Simulation summary

orthorhombic SnGaSr2 (Amm2) was studied in MS-PBEl (remark: doubtful: it includes the strain energy of another functional's geometry), where its formation energy equals -0.6 eV per atom.

tetragonal HfTi2CN2 (I4/mmm) was studied in GGA-PBEsol, where its formation energy equals -1.6 eV per atom.

InYAl (P63/mmc) was studied in r²SCAN, where its formation energy equals -0.5 eV per atom.

MgZn5GeO8 (Immm) was studied in MACE-MPA-0 (machine-learned potential), where its formation energy equals -1.7 eV per atom.

monoclinic WNbO4 (P2/m) was studied in r2SCAN+rVV10, where its formation energy equals -2.1 eV per atom.

monoclinic Se2S (C2) was studied in r2SCAN+D4, where its formation energy equals 0.0 eV per atom.

KLaTi2O6 (Imm2) was studied in HSE, where its formation energy equals -3.1 eV per atom.

Within RPA@r2SCAN, cubic AlNiRuZr (F-43m) (remark: doubtful: it includes the strain energy of another functional's geometry) is found to have a formation energy of -0.6 eV per atom.

Within GGA-PBEsol, rhombohedral perovskite NiLaO3 is found to have a formation energy of -2.3 eV per atom.

Within BLYP, tetragonal Bi2ZnMgLi2 (P-4m2) is found to have a formation energy of -0.4 eV per atom.

Within GGA-PBEsol, orthorhombic IrPt5Si3 (Amm2) is found to have a formation energy of -0.6 eV per atom.

Within GAM, tetragonal Ga2HgSc3 (P4/mmm) is found to have a formation energy of -0.4 eV per atom.

Within rSCAN, hexagonal IrTaGe (P-6m2) is found to have a formation energy of -0.5 eV per atom.

tetragonal AgZr2Si (P4/mmm) was studied in WC, where its formation energy equals -0.4 eV per atom.

BaS2O6 (R3) was studied in r²SCAN (remark: doubtful: it includes the strain energy of another functional's geometry), where its formation energy equals -1.8 eV per atom.

MgHgSeTe (R3m) was studied in BEEF-vdW, where its formation energy equals -0.6 eV per atom.